Compound; Space group; Case; Functional; Remark; Ionization energy [eV]
Sr₂OPo(100) slab; P4/nmm; 9.6 Å film; DFT (PBEsol); -; 3.6
TiSn₄S₉Se; Cm; 2D sheet, 1 layer; rVV10; -; 6.2
BaCuAs(001) slab; P2₁3; 6.6 Å film; AM05; -; 2.3
Mg2RuH6; Fm-3m; (111) surface, 11.4 Å film; HSE12; -; 6.4
Hf2N2Se; P63/mmc; (11-20) surface, 5.4 Å film; DFT (PBEsol); -; 6.1
ZnVO₃(001) slab; P1̄; 10.0 Å film; r2SCAN meta-GGA; -; 5.4
CsVS₃; -; thin film exposing the (100) face, about 10 Å thick (on the ordered crystal's own axes); r2SCAN meta-GGA; doubtful; 4.2
GaSiO3; P-31m; (11-20) surface, 9.4 Å film; r2SCAN meta-GGA; -; 7.7
Zn₃S₂Te(010) slab; Imm2; 11.9 Å film; r2SCAN meta-GGA; -; 5.3
CdGa₂SnO₆(001) slab; C2/c; 5.5 Å film; HSE06 hybrid DFT; -; 7.1
Mo5S6Se4; Cm; sheet, 1 layer; optB88-vdW; -; 5.9
Cd₂HgTe₃(110) slab; Cmc2₁; 13.8 Å film; r2SCAN+rVV10; -; 5.5
HgGa₂Po₄(101) slab; I4̄2m; 16.5 Å film; r2SCAN meta-GGA; -; 4.9
MgCd₂S₂Se(100) slab; Imm2; 8.3 Å film; DFT-LDA; -; 6.3
Zr₂Sn₃S₅Se₅; Cm; 2D sheet, 1 layer; DFT-LDA; -; 6.2
ordered Mg₀.₅Zn₀.₅Te(110) slab; I4̄2d; 11.1 Å film; HSE06 hybrid DFT; -; 6.0
Mo₃Re₂S₇Te₃; Cm; 2D sheet, 1 layer; HSE06+D3(BJ); doubtful: this k-mesh is coarse for a metal; 5.5
cubic ZnO₂(110) slab; -; 8.6 Å film; HSE06 hybrid DFT; -; 6.4
CdSiPAs(010) slab; Cc; 4.1 Å film; r2SCAN meta-GGA; -; 5.7
YTaN₂O(010) slab; Pmc2₁; 6.1 Å film; r2SCAN meta-GGA; -; 5.3
BeAg₂SnTe₄(100) slab; I4̄2m; 12.1 Å film; SOGGA; -; 4.9
Y₂CN₂O₂(112̄0) slab; P3̄m1; 9.2 Å film; HSE06 hybrid DFT; -; 5.3
ordered GaP₀.₅Sb₀.₅(112̄0) slab; P3m1; 8.1 Å film; r2SCAN+rVV10; -; 5.2
TlHfS₂F(010) slab; P2₁/m; 12.7 Å film; TM; -; 5.6
BeHgS₂(010) slab; Pmn2₁; 22.9 Å film; r2SCAN meta-GGA; -; 5.7
Sr₂ZnO₃(001) slab; C2/c; 17.7 Å film; HSE12s; -; 5.6
Cs₂HgSnTe₄(100) slab; I4̄2m; 9.0 Å film; SG4; -; 5.0
ordered GaSe₀.₇₅S₀.₂₅; Pmc2₁; 2D sheet, 1 layer; DFT-LDA; doubtful; 6.1
SiGe2N4; P21/m; (010) surface, 4.5 Å film; HSE06@PBE; -; 6.8
Ca2CdAsBi; Cmc21; (100) surface, 8.9 Å film; DFT-LDA; -; 3.9
SrBeSbH; P3m1; (11-20) surface, 8.4 Å film; HSE06 hybrid DFT; -; 4.7
Li₃ClI₂(100) slab; Imm2; 4.3 Å film; BEEF-vdW; -; 7.1